La2Ni4RhGe3 in P-4m2, tetragonal was studied in r2SCAN, where its ρλ along the worst axis equals 33.4 ×10⁻¹⁶ Ω m².
ScTiRu2 in P4/mmm was studied in r2SCAN, where its ρλ along the worst axis equals 10.4 ×10⁻¹⁶ Ω m².
Within r2SCAN, Ba2RhAu in P21/m is found to have a ρλ along the worst axis of 144 ×10⁻¹⁶ Ω m².
SrNbIr2Al in I-4m2, tetragonal was studied in r2SCAN, where its ρλ along the worst axis equals 16.8 ×10⁻¹⁶ Ω m².
Within r2SCAN, La2MgIr3Si4 in P-4m2, tetragonal is found to have a ρλ along the worst axis of 43.9 ×10⁻¹⁶ Ω m².
Within r2SCAN, Ba3Ca2 in Cmcm is found to have a ρλ along the worst axis of 256 ×10⁻¹⁶ Ω m² and a spin polarisation of the current of 62 %.
Co3Ni2 in R-3m, rhombohedral was studied in r2SCAN, where its ρλ along the worst axis equals 10.7 ×10⁻¹⁶ Ω m² and its spin polarisation of the current equals 48 %.
Y5Pt2Bi in I4/mcm, tetragonal was studied in r2SCAN, where its ρλ along the worst axis equals 33.3 ×10⁻¹⁶ Ω m².